Computed values

At the r²SCAN+rVV10 level, trigonal ordered WBSe2.75S0.25 [P-3m1, no. 164] shows a modulus of rigidity (G) of 31 GPa and an elastic modulus of 76 GPa.
At the r²SCAN+rVV10 level, orthorhombic Al2MgTe4 [Pmm2, no. 25] shows a modulus of rigidity (G) of 15 GPa and an elastic modulus of 38 GPa.
At the r2SCAN level, triclinic CuNi3O7 [P-1, no. 2] shows a modulus of rigidity (G) of 58 GPa and an elastic modulus of 152 GPa.
According to PBEsol, tetragonal Co3Ga4Ru [I4/mmm, no. 139] has a modulus of rigidity (G) of 97 GPa and an elastic modulus of 251 GPa.